DFT results

Task: estimate the optB88-vdW//rev-vdW-DF2 result for CN adsorbed on Al/Cu-terminated θ-CuAl2(101) (remark: the same calculation in rev-vdW-DF2 missed its lab check).
Answer: E_f [CH4(g)/NH3(g)/H2(g) reference] 2.24 eV